Calculations on S substituting for Ni at the coincidence interface of NiAl(110) with bcc Ta(110) (one solute atom per 0.70 nm², matched at 2:3 surface cells, rotated by 0°, Ta strained by 0.1% and 0.1%) with GGA-PBEsol (remark: the same calculation in r2SCAN missed its lab check; an idealized interface, with no sites tried inside the Ta; the conductor would break within itself first) yield a Rice-Wang ΔW_sep per solute, solute retained on the cleaved Ta surface (< 0 embrittling) of -2.30 eV.
With TASK on r2SCAN geometries, we obtain for hexagonal SiC (4H, P6₃mc) containing 3.8×10²⁰ Ga atoms/cm³ in place of 0.781% of the Si atoms (neutral dopant in a periodic supercell, hexagonal site with 4 C neighbors, undoped r2SCAN lattice parameters, 3m site symmetry, without SOC) (remark: the same calculation in HSE06 missed its lab check; another form is close in energy, and other methods may prefer it) a Drude optical mass parallel to c for the rigid valence bands of the undoped host with the same number of holes of 1.13 m0 and a m_opt,⊥c of the pristine host under rigid-band hole doping to the same carrier concentration of 1.14 m0.
Calculations on La2H5 (I41/amd) (r2SCAN structure) with r²SCAN yield an areal ballistic conductance for transport normal to the (001) plane of 0.229 ×10¹⁵ S/m², an areal ballistic conductance for transport normal to the (100) plane of 0.157 ×10¹⁵ S/m², an areal ballistic conductance for transport normal to the (110) plane of 0.147 ×10¹⁵ S/m², an areal ballistic conductance for transport normal to the (101) plane of 0.185 ×10¹⁵ S/m² and an areal ballistic conductance for transport normal to the (111) plane of 0.169 ×10¹⁵ S/m².
With harmonic transition-state theory on r2SCAN+rVV10//rev-vdW-DF2, we obtain for the reaction SiH2Br2* → SiH2Br* + Br* on Si-terminated TaSi2(10-12) (remark: the same calculation in rev-vdW-DF2 missed its lab check on barriers; it probably has a faster way to split) a 200 °C forward rate constant, log10(k/s⁻¹) of 11.1, a 300 °C forward rate constant, log10(k/s⁻¹) of 11.4, a 400 °C forward rate constant, log10(k/s⁻¹) of 11.6, a log₁₀(k_−1/s⁻¹), reverse step, per site with θ = 1 for each reacting adsorbate, T = 300 °C of 3.6 and a base-10 logarithm of the reactive sticking coefficient at 300 °C of 0.0.